The reaction O-H* + SnCl4 → O-SnCl3* + HCl (first ligand exchange) on low-cristobalite SiO2(101) carrying 4.9 single (Q³) SiOH groups per 100 Å² (1.63 nm² cell) was studied in r2SCAN+rVV10, where its new Sn-O bond length in the product equals 1.92 Å.